Task: estimate the DFT (PBEsol) result for Hf2MoAg [P4/mmm, #123].
Answer: formation enthalpy -0.12 eV per atom

Q: What does DFT (PBEsol) give for antiperovskite Ba3SnO?
A: The formation enthalpy is -1.51 eV per atom.

Q: What does DFT (r2SCAN) give for IrCuIn2 [Pmmm, #47]?
A: The formation enthalpy is -0.03 eV per atom.

Task: estimate the DFT (PBEsol) result for V4PtZn [P4/mmm, #123].
Answer: formation enthalpy -0.16 eV per atom

Task: estimate the hybrid DFT (HSE06) result for Pt2Ni2CuRu3 [Fmmm, #69].
Answer: formation enthalpy 0.21 eV per atom

Task: estimate the DFT (PBEsol) result for PbNb2O6 [C2/m, #12].
Answer: formation enthalpy -2.47 eV per atom

Task: estimate the DFT (r2SCAN) result for Sc3GaN4 [Pmmm, #47].
Answer: formation enthalpy -1.67 eV per atom

Q: What does rVV10 give for NbNiCuAl [P63mc, #186]?
A: The formation enthalpy is -0.27 eV per atom.